First-principles data

With rev-vdW-DF2, we obtain for the band of the wag of NH2 bonded to Hf and Si (one mode per cell) at the reacting site after the step N-H* + Hf(NEtMe)4 → N-Hf(NEtMe)3* + HNEtMe on α-cristobalite SiO2(101) with 4.9 NH2 per nm² (1.6 nm² cell) (remark: such values missed their lab check in r2SCAN+rVV10; one of several forms of this termination; the product may have lower forms) a harmonic wavenumber of 884 cm-1.

With r2SCAN+rVV10, we obtain for the band of the Si-Si stretch of SiH3 bonded to Si (mixed with the motion of the slab's own bonds; one mode per cell) at the reacting site after the step SiH4(g) → SiH3* + H* (at the two atoms of one dimer (bare Si and bare Si)) on adsorbate-free Si(001)-(2x1) (2.4 nm² cell) (remark: the product may have lower forms) a harmonic wavenumber of 462 cm-1.